Computed values

a-Ga-Zn-O (cation ratio Ga:Zn = 1:1), Ga atom (bonded to 4 O; to 5 O without the defect; 2.91 Å from the defect) at interstitial H (charge -1; as a hydroxyl; nearest metals Zn at 2.4 Å, Zn at 2.5 Å, Ga at 2.6 Å, Zn at 2.7 Å and Ga at 2.9 Å) | HSE06 on r2SCAN geometries (remark: such values missed their lab check; a learned potential made the glass; metals trap two of the electrons; the sign means little, as η is near 1) | ⁷¹Ga quadrupolar coupling constant C_Q 14.8 MHz